Calculated properties

LMBJ run on KLi2P [R-3m] finished: directionally averaged hole effective mass (harmonic mean) = 0.652 m_e
PBEsol+DMFT run on inverse Heusler Fe₂CoGa finished: maximum long-time d-shell magnetic moment in the paramagnetic phase = 2.440 Bohr magnetons, max. instantaneous d moment = 2.687 Bohr magnetons
hybrid DFT (HSE06) run on ordered WS₀.₂₅Te₁.₇₅ [P3m1] (remark: doubtful: it includes the strain energy of another functional's geometry) finished: ΔEf = -0.15 eV atom⁻¹
PBEsol+DMFT run on Sn3VS7Te [P3m1], on the lattice of Sn3ZrS7Te finished: maximum long-time d-shell magnetic moment in the paramagnetic phase = 1.443 Bohr magnetons, max. instantaneous d moment = 2.207 Bohr magnetons, quasiparticle mass renormalisation = 2.638
PET-OMAD-S (machine-learned potential) run on Ca3Cu2 [Immm] finished: lowest zone-center optical phonon frequency (negative if imaginary) = 73.84 cm-1
PET-OMat-S+D3(BJ) (machine-learned potential) run on Cu₂MnSiSe₄ [I4̄2m] finished: compression modulus = 72 GPa
hybrid DFT (HSE06) run on wurtzite GaAs [P63mc] finished: theoretical energy gap = 1.38 eV [experiment: GaAs (zincblende, F-43m): band gap = 1.43 eV]
MACE-MPA-0 (machine-learned potential) run on V3Co2Ir [C2/m] finished: mean atomic volume = 12.5 Å³/atom